DFT results

crystal  system  functional  remark  result
Ru(10-10) with subsurface interstitial C  1.4 C atoms/nm², lowest-energy site 2.15–4.3 Å below the surface  rev-vdW-DF2  -  maximum displacement of the host atoms 0.16 Å; host-lattice strain energy 0.72 eV
near-interfacial oxygen vacancy in the HfSiO<sub>4</sub>/Si(001) system  5.7 Å into amorphous HfSiO<sub>4</sub> from interface 2, the lower (001) face of Si against HfSiO<sub>4</sub>, site bonded to 2 Si  HISS  one site in one model; shallow levels aren't counted; a lower structure may be missing  thermodynamically stable charge state with the Fermi level at the Si valence band maximum 2 e; stable charge q with the Fermi energy at the bottom of the Si conduction band 0.00 e
fluorinated ZnO(10-10) in the wurtzite structure, 11.9×10¹⁴ F/cm²  reaction Zn* + 2 F* + THF(g) → Zn vacancy + ZnF2(THF)(g) at a top Zn atom (originally bonded to 4 F and 1 O), in-plane supercell area: 1.34 nm2  HSE06-D3(BJ)//r²SCAN+rVV10  not checked against measurements; the surface is metastable, as it has a lower form  energy of the overall reaction per atom removed 1.79 eV
fluorinated bixbyite In2O3(111), with 3.4 F per nm²  top In atom (originally bonded to 3 O and 3 F) carrying 2 Br (the surface has 2 F fewer), 1.78 nm² cell  r²SCAN+rVV10  a state may be metastable  Bader charge on In 1.86 e; total Bader charge of the ligands -1.08 e; outward shift of the In atom 0.05 Å; length of the shortest bond between In and a surface atom 2.10 Å; number of surface atoms still bonded to the In atom 4